Crystal & Space group & Case & Method & Remark & Highest optical phonon frequency at Γ [cm⁻¹] \\
\hline
Pt4SiGe3 & Pm & - & MACE-MPA-0 (machine-learned potential) & without LO-TO splitting & 339 \\
As$_2$Sb$_2$SeS$_3$Te$_2$ & - & freestanding sheet & PET-OMat-S (machine-learned potential) & without LO-TO splitting & 311 \\
trigonal RbAu$_3$Se$_2$ & #164 & (0001) biaxial strain, ε = +2.4% & PBEsol & without LO-TO splitting & 245 \\
cubic CuIn$_2$ & #225 & lattice parameters set to AuIn$_2$ values & AM05 & without LO-TO splitting & 124 \\